Calculated properties

Compound & Case & Method & Remark & Result \\
\hline
O at the coincidence interface of Ir(111) with N-terminated WC-type TaN(0001) & one solute atom per 1.02 nm², matched at 16:13 surface cells, rotated by 13.9°, TaN strained by 2.7% and 2.7% & r2SCAN meta-GGA & not checked against measurements; an idealized interface, with no sites tried inside the TaN; the fracture surfaces are metastable; the host has moments that may be an artifact & fracture-surface segregation energy of a solute from a substitutional site in bulk Ir to the TaN fracture surface, negative if bound -5.52 eV \\
silver at the Σ5 (210)[001] symmetric tilt grain boundary in fcc iridium & one solute per 0.83 nm² of boundary area & r2SCAN meta-GGA & not checked against measurements; the fracture surfaces are metastable & free-surface segregation energy, ΔE$_{seg}$^FS, relative to substitutional solute in bulk Ir, for the lowest-energy site on either fracture surface (negative = segregation favored) -2.42 eV \\
S at the Ir(111)/bcc Ta(110) coincidence interface & solute coverage 1 atom per 0.77 nm², 6:5 coincidence cell, 19.5° rotation, Ta strained 0.8% and -1.3% & r2SCAN meta-GGA & not checked against measurements; an idealized interface, with no sites tried inside the Ta; the conductor would break within itself first & free-surface segregation energy of a substitutional solute in iridium, segregated to the Ir fracture surface (negative if bound) -5.02 eV \\
Th at the coincidence boundary between Ir (111) and hexagonal wurtzite AlN (000-1) terminated by N & 1 solute per 0.77 nm², 4:3 surface unit cell match, twist angle 30°, AlN strain 1% and 1% & r2SCAN meta-GGA & not checked against measurements; an idealized interface, with no sites tried inside the AlN; includes a transfer of charge that parted faces wouldn't have & fracture-surface segregation energy of a solute from a substitutional site in bulk Ir to the AlN fracture surface, negative if bound -7.13 eV \\
Al at the Ir(111)/β-Si$_3$N$_4$(0001) coincidence interface & 1 solute per 1.60 nm², 25:3 surface unit cell match, twist angle 30°, Si$_3$N$_4$ strain 3.2% and 3.2% & r2SCAN meta-GGA & not checked against measurements; an idealized interface, with no sites tried inside the Si3N4; may not be fully relaxed; includes a transfer of charge that parted faces wouldn't have & fracture-surface segregation energy of a solute from a substitutional site in bulk Ir to the Si$_3$N$_4$ fracture surface, negative if bound 1.65 eV \\
interfacial Cl in the Ir(111)/N-TiN(111) coincidence interface (N-terminated TiN) & 1 solute per 1.02 nm², 16:13 surface unit cell match, twist angle 13.9°, TiN strain 0.8% and 0.8% & r2SCAN meta-GGA & not checked against measurements; an idealized interface, with no sites tried inside the TiN & fracture-surface segregation energy of a solute from a substitutional site in bulk Ir to the TiN fracture surface, negative if bound -6.39 eV \\
F segregant at the Al-terminated Ir(111)/α-Al$_2$O$_3$(0001) coincidence interface & 1 solute per 0.77 nm², 3:1 surface unit cell match, twist angle 30°, Al$_2$O$_3$ strain -1.1% and -1.1% & r2SCAN meta-GGA & not checked against measurements; an idealized interface, with no sites tried inside the Al2O3; the cell's two interfaces act on each other across the thin layer & free-surface segregation energy of a substitutional solute in iridium, segregated to the Ir fracture surface (negative if bound) -4.33 eV \\
Ti at the coincidence interface of Ir(111) with O-terminated α-quartz SiO2(0001) & one solute atom per 0.83 nm², matched at 13:4 surface cells, rotated by 13.9°, SiO2 strained by -0.4% and -0.4% & r2SCAN meta-GGA & not checked against measurements; an idealized interface, with no sites tried inside the SiO2; the partner has distorted; the fracture surfaces are metastable; the bare oxygen-rich face may have a lower form & free-surface segregation energy of a substitutional solute in iridium, segregated to the Ir fracture surface (negative if bound) -0.60 eV \\
coherent Ir(111)/Ru(0001) interface doped with S & solute coverage 1 atom per 0.77 nm², 1:1 coincidence cell, 0° rotation, Ru strained 0.5% and 0.5% & r2SCAN meta-GGA & not checked against measurements; an idealized interface, with no sites tried inside the Ru; the conductor would break within itself first & solute energy on the Ru cleavage surface minus that on a substitutional site in bulk Ir (negative means segregation) -5.37 eV \\
Al at the coincidence heterointerface of Ir(111) on Si-terminated 3C-SiC(111) & 1 solute per 0.77 nm², 4:3 surface unit cell match, twist angle 30°, SiC strain 1.9% and 1.9% & r2SCAN meta-GGA & not checked against measurements; an idealized interface, with no sites tried inside the SiC; the conductor would break within itself first; includes a transfer of charge that parted faces wouldn't have & fracture-surface segregation energy of a solute from a substitutional site in bulk Ir to the SiC fracture surface, negative if bound 0.41 eV \\